* WS2 (2H polytype, P63/mmc) containing 7.7×10²⁰ C atoms per cm³ on 2.08% of its S lattice sites, 3D bulk layered phase, charge-neutral ordered dopants, undoped r2SCAN+rVV10 cell, 3m dopant site: r2SCAN+rVV10 (remark: not checked against measurements) mean bond distance between the carbon atom and its first neighbours 2.026 angstrom, off-centre displacement of carbon 0.64 angstrom, mean NN distance dNN of the replaced atom (undoped host) 2.409 angstrom